Li2TaNbO6 (R-3) by PW91 => hole effective mass m_h* harmonically averaged over directions 1.905 m_0
FePI (Pmn2_1) by DFT-PBE => hole effective mass m_h* harmonically averaged over directions 0.556 m_0